Simulation summary

[HSE06-D3//r2SCAN+rVV10] AlEt3 adsorbed on amorphous SiO2 with 4.1 Si-CH3 per nm², coverage 0.69 per nm², reacted: split into AlC4H10 (on O) and C2H5 (on Si), 1 Al-C bond opened (remark: not checked against measurements; one small patch, and a learned potential made the glass; counts from the monomer, though the vapour can be largely dimers; other products may be lower): reaction energy for chemisorption from the gas, with reaction at the surface (negative = exothermic) = -1.88 eV
[rev-vdW-DF2] dissociation of adsorbed Mo(PF₃)₄ into adsorbed Mo(PF₃)₃ and PF₃ on the Si-terminated (112) surface of tetragonal MoSi₂: molybdenum-phosphorus distance in the activated complex (bond being broken) = 3.11 Å, modulus of the imaginary harmonic frequency of the transition structure on a rigid slab = 74 1/cm, net adsorbate charge at the transition state from Bader analysis = -0.19 e, ZPE difference between transition state and initial state = -0.04 eV
[hybrid DFT (HSE06)] missing O atom near the interface of amorphous Al₂O₃ with amorphous InGa₃Zn₂O₈, 1.1 Å into the amorphous InGa3Zn2O8 from interface 1, at a site bonded to 2 Ga + 1 In, Fermi level at the VBM of amorphous InGa3Zn2O8, against O2 molecules (remark: one site in one model; a lower structure may be missing; not checked against measurements): defect formation energy E_f for q = +2 = -2.97 eV
[PBEsol ΔSCF on r2SCAN+rVV10 geometries] hydroxyl-covered monoclinic HfO₂(-111) with OH densities of 2.3 nm⁻² (terminal) and 2.3 nm⁻² (bridging), C atom (bonded to O and Ru; one of 3 alike) of intact adsorbed tricarbonyl(2,3-dimethylbutadiene)ruthenium, coverage 0.76 per nm² (remark: not checked against measurements; less sure, as electrons probably drifted into a level that the hole pulls down): core-level C 1s binding-energy shift (relative to C bonded to O and Ru in gaseous Ru(dmbd)(CO)3) = -0.10 eV
[RPBE] Al5Mo (space group R-3c) (remark: not checked against measurements): ρλ along the a axis at constant λ = 23.1 ×10⁻¹⁶ Ω m², (ρ₀λ)_c, constant mean free path = 20.2 ×10⁻¹⁶ Ω m², direction-averaged ρ₀λ product (constant mean free path approximation) = 22.1 ×10⁻¹⁶ Ω m²
[HSE06 ΔSCF on r2SCAN+rVV10 geometries] gaseous triethoxyphosphine (P(OEt)3), O atom (bonded to C and P; one of 3 alike), isolated molecule: O 1s ionization potential (IP, relative to vacuum, aligned to one experimental line) = 537.71 eV, O 1s binding energy shift relative to O bonded to 2 H in gas-phase H₂O = -2.19 eV
[hybrid DFT (HSE06)] monoclinic ordered Hf₀.₅Zr₀.₅O₂ (space group Pc), Crᵢ defect, an ordered alloy, in the lowest form on its migration path (remark: a rival form or path lies close; the supercell may bias an open shell's anisotropy; not checked against measurements): lowest principal value of the defect elastic dipole, q = +3, Fermi energy at the valence-band maximum (expansion positive) = 15.3 eV, intermediate principal component of the defect elastic dipole in charge state +3, Fermi energy at the valence-band maximum, positive for a defect that expands the host = 20.7 eV, largest eigenvalue of the defect force-dipole tensor at charge +3, with the Fermi level at the valence band edge (positive when the defect expands the lattice) = 42.3 eV
[scalar-relativistic ωB97M-V] an isolated pair of neutral O and Mn atoms, lowest electronic state found, relative to the separate atoms (remark: not checked against measurements): interaction potential at an internuclear distance of 0.9 Å = 35.68 eV, interaction potential at an internuclear distance of 1 Å = 19.86 eV, interaction potential at an internuclear distance of 1.1 Å = 10.13 eV, interaction potential at an internuclear distance of 1.2 Å = 4.183 eV, interaction potential at an internuclear distance of 1.3 Å = 0.084 eV, interaction potential at an internuclear distance of 1.4 Å = -2.169 eV
[r2SCAN + T-matrix and Boltzmann transport] 4H-SiC (space group P63mc), interstitial Mo, 4H polytype, neutral, 1e20 defects/cm³ (remark: this method missed its lab check): κL (⊥ c, 300 K) = 149 W/m·K, lattice thermal conductivity along the c axis at 300 K = 136 W/m·K
[r2SCAN+rVV10] a-Si₃N₄ with 4.3 NH₂/nm² and 4.3 NH/nm², reaction N-[C2H6ClSi]* + MoO2Cl2 → N-MoOCl2(O[C2H6ClSi])* at a full inhibitor layer of dichlorodimethylsilane (bound by SiMe2Cl2 + H* → SiC2H6Cl* + HCl; 2.6 per nm²), 1.16 nm² cell (remark: not checked against measurements; an unconfirmed saddle; its edge-sharing tetrahedra may be unusually reactive; one patch of a glass that a learned potential made; the slab has a lower form): ETS relative to the separated reactants = 1.44 eV, reaction barrier from the adsorbed state = 2.26 eV
[LAK on r2SCAN geometries] low-density amorphous structure of InGaZnO₄ at 4.75 grams per cubic centimetre, O atom (bonded to 3 In and 1 Zn; 2.71 Å from the defect) at an O vacancy holding one H (charge +1; as H on metal; the missing O was bonded to 2 In and 1 Zn; nearest metals In at 1.7 Å, In at 2.4 Å, Ga at 3.1 Å, Zn at 3.3 Å and In at 3.6 Å) (remark: such values missed their lab check; a learned potential made the glass): ¹⁷O QCC (C_Q) = -1.99 MHz
[scalar-relativistic r2SCAN] an isolated pair of neutral H and S atoms, lowest electronic state found, head-on collision, by centre-of-mass energy (remark: not checked against measurements): classical turning point at 1 eV = 0.936 Å, classical turning point at 3 eV = 0.885 Å, classical turning point at 10 eV = 0.774 Å, classical turning point at 30 eV = 0.618 Å, classical turning point at 100 eV = 0.4106 Å, classical turning point at 300 eV = 0.2359 Å
[rev-vdW-DF2] clean (-111) surface of monoclinic ZrO₂, ordered monolayer of the phosphonic acid C8H19O3P (R-PO(OH)2 → RPO3H* + H*, R = octyl, H* on a surface anion), 2.25 molecules per nm², 1 per cell (remark: this kind of calculation missed its lab check; protons moved, so the layer isn't quite the equation's product): monolayer thickness d between the uppermost atoms of the uncoated substrate and of the molecules, neglecting H = 6.4 Å
[RPBE] cubic W (space group Im-3m), V_W defect, in a larger cell of 250 sites (remark: the same calculation in r2SCAN missed its lab check on diffusion in compounds, but not in pure metals): E_form = 3.19 eV
[transition-state theory on r2SCAN-D4//PBE0-D3(BJ)] gas-phase reaction WO2F2 + SiH4 → WO2HF + SiH3F (remark: not checked against measurements): decadic logarithm of the rate per molecule (s⁻¹) at T = 200 °C with 100 Pa of the co-reactant = -4.4, decadic logarithm of the rate per molecule (s⁻¹) at T = 300 °C with 100 Pa of the co-reactant = -3.1, decadic logarithm of the rate per molecule (s⁻¹) at T = 400 °C with 100 Pa of the co-reactant = -2.2
[PBEsol ΔSCF on HSE06 geometries] Si(001)/SiO₂/Hf₀.₅Zr₀.₅O₂ stack, O atom (bonded to 1 Si at 1.67 Å, 1 Hf at 2.01 Å and 1 Zr at 2.36 Å; at the SiO2/Hf0.5Zr0.5O2 interface nearest the channel's upper face) in a stack (remark: atoms' shifts narrowly missed their lab check; one small model of the interface; a final state kept from drawing electrons into an empty level): shift in oxygen 1s binding energy from the average for atoms inside the amorphous SiO₂ layer atop the channel = -0.36 eV, initial-state O 1s CLS vs. the mean line inside a-SiO₂ on the upper channel face = 0.37 eV, core-hole relaxation part of the O 1s chemical shift with respect to the interior average of the amorphous SiO₂ on the channel's upper surface = -0.73 eV